Crystal, System, Functional, Remark, Scandium-nitrogen distance in the activated complex (bond being broken) [angstrom], Nitrogen-hydrogen distance in the activated complex (bond being formed) [angstrom], Modulus of the imaginary harmonic frequency of the transition structure on a rigid slab [cm-1], net Bader charge of the adsorbate at the transition state [e], Zero-point energy correction to the forward activation energy [eV]
reaction Sc(N(CH3)2)3* + H* → Sc(N(CH3)2)2* + HN(CH3)2* on Al/Sc-terminated Al3Sc(111) precovered with 10.3 H per nm², A = 2.03 nm², rev-vdW-DF2, "the barrier may be too low, as DFT didn't follow the whole path; DFT didn't follow the whole path", 2.13, 1.55, 1040, -0.43, -0.02